tetragonal TiRuIrAl intermetallic in No. 99, under uniaxial strain of +3% in the [001] direction by PET-MAD-S 1.6 (machine-learned potential) → wavenumber of the lowest-lying optical phonon at the Brillouin zone centre (negative if imaginary) 122.6 1/cm
hexagonal NbWN2Br2 in No. 187 by PET-OMat-S (machine-learned potential) → wavenumber of the lowest-lying optical phonon at the Brillouin zone centre (negative if imaginary) -142.1 1/cm
In2PAs in P3m1, -1.5% uniaxial strain along [0001] by GFN1-xTB (tight binding) → wavenumber of the lowest-lying optical phonon at the Brillouin zone centre (negative if imaginary) 28.46 1/cm
Ba2Zr2Se3Te3 in P-6m2 by MACE-MPA-0 (machine-learned potential) → wavenumber of the lowest-lying optical phonon at the Brillouin zone centre (negative if imaginary) -48.45 1/cm